Simulation summary

Ta at a (11-23)[1-100] STGB in hcp Ru, substituting for Ru, 3.63 solute atoms per nm² by DFT (r2SCAN) -> nearest-neighbor Ta-Ru distance (shortest) 2.66 Å, net Bader charge of the Ta solute atom 1.40 e, segregation-induced normal expansion of the grain boundary, relative to the undecorated boundary 0.08 Å
tantalum replacing aluminum at a Σ5 (310)[001] symmetrical tilt boundary in CsCl-structured RuAl, 1.18 solute atoms per nm² by DFT (r2SCAN) (remark: the solute's site lies off the boundary plane) -> nearest-neighbor Ta-Ru distance (shortest) 2.58 Å, nearest-neighbor Ta-Al distance (shortest) 2.86 Å, net Bader charge of the Ta solute atom 1.42 e, segregation-induced normal expansion of the grain boundary, relative to the undecorated boundary 0.05 Å